Computed values

1. wurtzite GaN in P63mc, Sn on Ga's site next to a vacancy of Ga, charge 0, spin 1, about Cs symmetry, nucleus: N with 3 Ga at 1.92 to 1.93 Å, with the most spin, mean of 2 alike: HSE06 isotropic ¹⁴N hfcc 18.6 MHz, dipolar hyperfine coupling T of ¹⁴N (A∥ = A_iso + 2T) 19.5 MHz, ¹⁴N nuclear quadrupole coupling constant 4.25 MHz, asymmetry parameter of the electric-field-gradient (EFG) tensor 0.03, N↑ − N↓ in the atom's Voronoi cell 0.861 electrons, s-projected spin magnetization within the atom's PAW sphere 0.024 electrons
2. wurtzite aluminum nitride in P63mc, Zn–Zn defect pair (Zn_Al–Zn_Al), charge 0, spin 1, about Cs symmetry, nucleus: N with 3 Al at 1.85 to 1.89 Å and 1 Zn at 1.97 Å, 3.24 Å from the atom with the most spin, mean of 2 alike: r2SCAN on HSE06 geometries (remark: sensitive to the k-mesh; in a test radical the isotropic part was over 25% off the all-electron value) isotropic ¹⁴N hfcc 2.25 MHz, dipolar hyperfine coupling T of ¹⁴N (A∥ = A_iso + 2T) 1.80 MHz